{"formula": "Ba2LaInSe5", "sg": "Cmc2_1, no. 36", "xc": "r2SCAN+rVV10", "Bader partial charge averaged over Ba sites [e]": 1.46, "Bader partial charge averaged over La sites [e]": 1.82, "Bader partial charge averaged over In sites [e]": 1.09, "Bader partial charge averaged over Se sites [e]": -1.17}